3C-SiC [F-43m, No. 216] was studied in DFT-PBE (remark: doubtful: it includes the strain energy of another functional's geometry), where its energy relative to the P-6m2 structure equals -505.5 meV/atom.
Within PET-OMAD-S (machine-learned potential), GaTe [P63/mmc, No. 194] (remark: doubtful: it includes the strain energy of another functional's geometry) is found to have an energy relative to the P-6m2 structure of 156.6 meV/atom.
tetra-auricupride (CuAu) was studied in PET-OMAD-S (machine-learned potential), where its energy relative to the P-6m2 structure equals -80.92 meV/atom.
RhCo [Pm-3m] was studied in DFT (LDA) (remark: doubtful: it includes the strain energy of another functional's geometry), where its energy relative to the P-6m2 structure equals 186.3 meV/atom.
monoclinic InSe [C2/m, No. 12] was studied in DFT (LDA) (remark: doubtful: it includes the strain energy of another functional's geometry), where its energy relative to the P-6m2 structure equals 2.76 meV/atom.
Within LDA (VWN), BN [P-6m2, No. 187] (starting from the WC-type structure) (remark: doubtful: it includes the strain energy of another functional's geometry) is found to have an energy relative to the P-6m2 structure of 2484 meV/atom.
Within r2SCAN+rVV10, FeNi [Pm-3m, No. 221] (remark: doubtful: it includes the strain energy of another functional's geometry) is found to have an energy relative to the P-6m2 structure of 20.88 meV/atom.
TiZrGe2 [R-3m, No. 166] was studied in PET-OMAD-S (machine-learned potential), where its energy relative to the P-6m2 structure equals 10.37 meV/atom.
PtAu [R-3m] was studied in WC (remark: doubtful: it includes the strain energy of another functional's geometry), where its energy relative to the P-6m2 structure equals -19.65 meV/atom.
Within PBE+D3(BJ), GaS [R3m, No. 160] is found to have an energy relative to the P-6m2 structure of -0.13 meV/atom.
CdHgTe2 [P-6m2] (started as Amm2) was studied in PET-MAD-S 1.6 (machine-learned potential), where its energy relative to the P-6m2 structure equals 0.00 meV/atom.
Within WC, TaTi [R-3m, No. 166] (remark: doubtful: it includes the strain energy of another functional's geometry) is found to have an energy relative to the P-6m2 structure of -4.89 meV/atom.
Within PET-OMAD-S (machine-learned potential), TiZrN2 [P4/mmm, No. 123] is found to have an energy relative to the P-6m2 structure of -46.01 meV/atom.
Within DFT-PBEsol, GaInN2 [Pna21, No. 33] is found to have an energy relative to the P-6m2 structure of -298.1 meV/atom.
Within WC, CsCl-type AlTi (remark: doubtful: it includes the strain energy of another functional's geometry) is found to have an energy relative to the P-6m2 structure of -13.99 meV/atom.
CuCo [Pm-3m, No. 221] was studied in AM05 (remark: doubtful: it includes the strain energy of another functional's geometry), where its energy relative to the P-6m2 structure equals 111.1 meV/atom.
Within DFT (r2SCAN), SiSb [P63/mmc, No. 194] (remark: doubtful: it includes the strain energy of another functional's geometry) is found to have an energy relative to the P-6m2 structure of -482.4 meV/atom.
cubic AlN [F-43m, No. 216] was studied in DFT-PBE (remark: doubtful: it includes the strain energy of another functional's geometry), where its energy relative to the P-6m2 structure equals -434.9 meV/atom.
HfS [P63mc] was studied in DFT (LDA), where its energy relative to the P-6m2 structure equals 626.1 meV/atom.
InS [C2/m, No. 12] was studied in PET-OMAD-S (machine-learned potential) (remark: doubtful: it includes the strain energy of another functional's geometry), where its energy relative to the P-6m2 structure equals 0.61 meV/atom.
L11 CuNi was studied in EAM (force field), where its energy relative to the P-6m2 structure equals -33.45 meV/atom.
Within DFT-PBE, CoTi [Pm-3m, No. 221] (remark: doubtful: it includes the strain energy of another functional's geometry) is found to have an energy relative to the P-6m2 structure of -377.8 meV/atom.
NbMoN2 [P4/mmm, No. 123] was studied in DFT (r2SCAN) (remark: doubtful: it includes the strain energy of another functional's geometry), where its energy relative to the P-6m2 structure equals 120.3 meV/atom.
GaScN2 [P3m1] was studied in DFT-PBE (remark: doubtful: it includes the strain energy of another functional's geometry), where its energy relative to the P-6m2 structure equals -60.12 meV/atom.